Task: estimate the ωB97M-V/SMD//B3LYP-D4 with no outer waters result for [In(C₈H₅O₄)(OH)(H₂O)₄]+ in water (octahedral, singlet, ligand bound by 1 carboxyl O, protonated at carboxyl O; ligand, in any protonation state: phthalate).
Answer: IAO charge on In 1.62 e, intrinsic atomic orbital charge on the phthalate ligand -0.53 e, mean IAO partial charge on the H₂O ligands 0.13 e, q_IAO(OH ligand) -0.61 e and intrinsic atomic orbital (IAO) charge of the most positive hydrogen 0.441 e

Q: What does ωB97M-V/SMD//B3LYP-D4 with no outer waters give for the [In(C₂H₃N₃)(OH)(H₂O)₄]2+ cation in aqueous media (octahedral, singlet, ligand bound by 1 ring N, protonated at ring N; ligand, in any protonation state: 1,2,4-triazole)?
A: The IAO charge on In is 1.63 e, the intrinsic atomic orbital charge on the 1,2,4-triazole ligand is 0.33 e, the mean IAO partial charge on the H₂O ligands is 0.16 e, the q_IAO(OH ligand) is -0.61 e and the intrinsic atomic orbital (IAO) charge of the most positive hydrogen is 0.442 e.

Task: estimate the ωB97M-V/SMD//B3LYP-D4 with no outer waters result for aqueous [In(C2H3O3)(H2O)4]²⁺ (octahedral, singlet, ligand bound by 1 alcohol OH and 1 carboxyl O, protonated at coordinated alcohol O; ligand, in any protonation state: glycolate).
Answer: IAO charge on In 1.72 e, intrinsic atomic orbital charge on the glycolate ligand -0.51 e, mean IAO partial charge on the H₂O ligands 0.20 e and intrinsic atomic orbital (IAO) charge of the most positive hydrogen 0.451 e

Task: estimate the ωB97M-V/SMD//B3LYP-D4 with no outer waters result for the [In(C₄H₅O₆)(H₂O)₅]2+ cation in aqueous media (octahedral, singlet, ligand bound by 1 carboxyl O, protonated at alcohol O ×2 and carboxyl O; ligand, in any protonation state: L-tartrate).
Answer: IAO charge on In 1.69 e, intrinsic atomic orbital charge on the L-tartrate ligand -0.51 e, mean IAO partial charge on the H₂O ligands 0.16 e and intrinsic atomic orbital (IAO) charge of the most positive hydrogen 0.449 e

Q: What does ωB97M-V/SMD//B3LYP-D4 with no outer waters give for aqueous [InCl5(H2O)]²⁻ (octahedral, singlet)?
A: The IAO charge on In is 1.00 e, the ⟨q_IAO⟩ of the Cl ligands is -0.62 e, the IAO charge on the water ligand is 0.10 e and the intrinsic atomic orbital (IAO) charge of the most positive hydrogen is 0.419 e.

Task: estimate the ωB97M-V/SMD//B3LYP-D4 with no outer waters result for the [In(NH₂OH)(OH)(H₂O)₄]2+ cation in aqueous media (octahedral, singlet, ligand bound by 1 O on N, protonated at amine N; ligand, in any protonation state: hydroxylamine).
Answer: IAO charge on In 1.66 e, IAO-derived net charge of bound NH₂OH 0.21 e, mean IAO partial charge on the H₂O ligands 0.18 e, q_IAO(OH ligand) -0.58 e and intrinsic atomic orbital (IAO) charge of the most positive hydrogen 0.445 e

Task: estimate the ωB97M-V/SMD//B3LYP-D4 with no outer waters result for [In(C₂O₄)(H₂O)₄]+ in water (octahedral, singlet, ligand bound by 2 carboxyl O; ligand, in any protonation state: oxalate).
Answer: IAO charge on In 1.71 e, intrinsic atomic orbital charge on the oxalate ligand -1.47 e, mean IAO partial charge on the H₂O ligands 0.19 e and intrinsic atomic orbital (IAO) charge of the most positive hydrogen 0.450 e

Q: What does ωB97M-V/SMD//B3LYP-D4 with no outer waters give for aqueous [In(C6H5O)(H2O)5]²⁺ (octahedral, singlet, ligand bound by 1 phenolic O; ligand, in any protonation state: phenolate)?
A: The IAO charge on In is 1.69 e, the intrinsic atomic orbital charge on the phenolate ligand is -0.63 e, the mean IAO partial charge on the H₂O ligands is 0.19 e and the intrinsic atomic orbital (IAO) charge of the most positive hydrogen is 0.446 e.

Task: estimate the ωB97M-V/SMD//B3LYP-D4 with no outer waters result for the aqueous species In(C₂H₃N)(H₂O)₅³⁺ (octahedral, singlet, ligand bound by 1 N; ligand, in any protonation state: acetonitrile).
Answer: IAO charge on In 1.73 e, intrinsic atomic orbital charge on the acetonitrile ligand 0.27 e, mean IAO partial charge on the H₂O ligands 0.20 e and intrinsic atomic orbital (IAO) charge of the most positive hydrogen 0.451 e

Q: What does ωB97M-V/SMD//B3LYP-D4 with no outer waters give for [In(C₁₀H₁₂N₂O₈)(OH)]2- (solvent: water) (distorted capped trigonal prismatic, singlet, ligand bound by 2 amine N and 4 carboxyl O; ligand, in any protonation state: ethylenediaminetetraacetate)?
A: The IAO charge on In is 1.39 e, the intrinsic atomic orbital charge on the ethylenediaminetetraacetate ligand is -2.73 e, the q_IAO(OH ligand) is -0.66 e and the intrinsic atomic orbital (IAO) charge of the most positive hydrogen is 0.364 e.

Task: estimate the ωB97M-V/SMD//B3LYP-D4 with no outer waters result for aqueous [In(NH3)(OH)(H2O)4]²⁺ (octahedral, singlet).
Answer: IAO charge on In 1.67 e, intrinsic atomic orbital charge on the ammonia ligand 0.25 e, q_IAO(OH ligand) -0.61 e, mean IAO partial charge on the H₂O ligands 0.17 e and intrinsic atomic orbital (IAO) charge of the most positive hydrogen 0.442 e

Q: What does ωB97M-V/SMD//B3LYP-D4 with no outer waters give for the aqueous species In(C₃H₄N₂)₂(H₂O)₄³⁺ (octahedral, singlet, ligand bound by 2 ring N, protonated at ring N ×2; ligand, in any protonation state: pyrazole)?
A: The IAO charge on In is 1.63 e, the mean intrinsic atomic orbital charge per pyrazole ligand is 0.30 e, the mean IAO partial charge on the H₂O ligands is 0.19 e and the intrinsic atomic orbital (IAO) charge of the most positive hydrogen is 0.447 e.

Q: What does ωB97M-V/SMD//B3LYP-D4 with no outer waters give for the aqueous species In(C₂H₃N₃)₂(H₂O)₄³⁺ (octahedral, singlet, ligand bound by 2 ring N, protonated at ring N ×2; ligand, in any protonation state: 1,2,4-triazole)?
A: The IAO charge on In is 1.63 e, the mean intrinsic atomic orbital charge per 1,2,4-triazole ligand is 0.35 e, the mean IAO partial charge on the H₂O ligands is 0.17 e and the intrinsic atomic orbital (IAO) charge of the most positive hydrogen is 0.447 e.

Task: estimate the ωB97M-V/SMD//B3LYP-D4 with no outer waters result for the aqueous species In(NH₂OH)₃(H₂O)₃³⁺ (octahedral, singlet, ligand bound by 3 O on N, protonated at amine N ×3; ligand, in any protonation state: hydroxylamine).
Answer: IAO charge on In 1.62 e, average charge of one NH₂OH ligand from intrinsic atomic orbital analysis 0.27 e, mean IAO partial charge on the H₂O ligands 0.19 e and intrinsic atomic orbital (IAO) charge of the most positive hydrogen 0.446 e

Task: estimate the ωB97M-V/SMD//B3LYP-D4 with no outer waters result for aqueous [In(C2H8N2)(H2O)4]³⁺ (octahedral, singlet, ligand bound by 2 amine N; ligand, in any protonation state: ethylenediamine).
Answer: IAO charge on In 1.67 e, intrinsic atomic orbital charge on the ethylenediamine ligand 0.57 e, mean IAO partial charge on the H₂O ligands 0.19 e and intrinsic atomic orbital (IAO) charge of the most positive hydrogen 0.447 e

Task: estimate the ωB97M-V/SMD//B3LYP-D4 with no outer waters result for the [In(NCS)(H₂O)₅]2+ cation in aqueous media (octahedral, singlet, ligand bound by 1 N; ligand, in any protonation state: thiocyanate).
Answer: IAO charge on In 1.70 e, IAO-derived net charge of bound NCS -0.65 e, mean IAO partial charge on the H₂O ligands 0.19 e and intrinsic atomic orbital (IAO) charge of the most positive hydrogen 0.447 e

Task: estimate the ωB97M-V/SMD//B3LYP-D4 with no outer waters result for aqueous [In(C3H6NO2)(H2O)4]²⁺ (octahedral, singlet, ligand bound by 1 amine N and 1 carboxyl O; ligand, in any protonation state: L-alaninate).
Answer: IAO charge on In 1.68 e, intrinsic atomic orbital charge on the L-alaninate ligand -0.43 e, mean IAO partial charge on the H₂O ligands 0.19 e and intrinsic atomic orbital (IAO) charge of the most positive hydrogen 0.447 e

Q: What does ωB97M-V/SMD//B3LYP-D4 with no outer waters give for aqueous [In(C2HO4)(H2O)6]²⁺ (pentagonal bipyramidal, singlet, ligand bound by 1 carboxyl O, protonated at carboxyl O; ligand, in any protonation state: oxalate)?
A: The IAO charge on In is 1.67 e, the intrinsic atomic orbital charge on the oxalate ligand is -0.64 e, the mean IAO partial charge on the H₂O ligands is 0.16 e and the intrinsic atomic orbital (IAO) charge of the most positive hydrogen is 0.447 e.

Task: estimate the ωB97M-V/SMD//B3LYP-D4 with no outer waters result for aqueous [InF2(OH)(H2O)3] (octahedral, singlet).
Answer: IAO charge on In 1.65 e, ⟨q_IAO⟩ of the F ligands -0.73 e, q_IAO(OH ligand) -0.64 e, mean IAO partial charge on the H₂O ligands 0.15 e and intrinsic atomic orbital (IAO) charge of the most positive hydrogen 0.436 e